DFT results

According to r²SCAN on HSE06 geometries, the Lu-C pair (Lu_Hf–C_O) in baddeleyite-type HfO2 (charge 0, spin 1/2, on the O site with 3 Hf at a mean 2.08 Å, about C1 symmetry, nucleus: O with 3 Hf at 2.05 to 2.09 Å, 2.76 Å from the atom with the most spin) has a quadrupole coupling eQVzz/h of ¹⁷O of -0.77 MHz and a net spin on the atom (in its Voronoi cell) of 0.030 electrons.
At the r²SCAN on HSE06 geometries level, the Ti-F pair (Ti_Hf–F_O) in ordered Hf0.5Zr0.5O2 in Pc (polar orthorhombic phase, Hf and Zr in alternate (001) planes, charge 0, spin 1/2, on the O site with 2 Hf and 1 Zr at a mean 2.11 Å, about C1 symmetry, nucleus: O with 1 Ti at 2.10 Å, 1 Hf at 2.11 Å and 2 Zr at 2.14 to 2.24 Å, 2.1 Å from the atom with the most spin) shows a quadrupole coupling eQVzz/h of ¹⁷O of -0.64 MHz and a net spin on the atom (in its Voronoi cell) of 0.023 electrons.
At the PBEsol on HSE06 geometries level, the Ti-N pair (Ti_Zr–N_O) in monoclinic ZrO2 (charge 0, spin 1/2, on the O site with 3 Zr at a mean 2.09 Å, about C1 symmetry, nucleus: O with 3 Zr at 2.03 to 2.18 Å, 2.82 Å from the atom with the most spin) (remark: this charge is never the stable one; the sign means little, as η is near 1) shows a quadrupole coupling eQVzz/h of ¹⁷O of -0.89 MHz.
According to r²SCAN on HSE06 geometries, Ir incorporated on the Si sublattice in low quartz (SiO2) (charge -2, spin 1/2, about C1 symmetry, nucleus: O with 1 Si at 1.58 Å and 1 Ir at 2.03 Å, 2.03 Å from the atom with the most spin) (remark: the sign means little, as η is near 1) has a quadrupole coupling eQVzz/h of ¹⁷O of 3.50 MHz.
According to r²SCAN on HSE06 geometries, the H-Si pair (H_i–Si_Al) in theta-Al2O3 in C2/m (charge +1, spin 1/2, on the Al site with 4 O at a mean 1.77 Å, about C1 symmetry, nucleus: O with 1 Si at 1.66 Å and 2 Al at 1.81 to 1.91 Å, 2.47 Å from the atom with the most spin) (remark: this charge is never the stable one) has a quadrupole coupling eQVzz/h of ¹⁷O of 4.54 MHz and a net spin on the atom (in its Voronoi cell) of 0.052 electrons.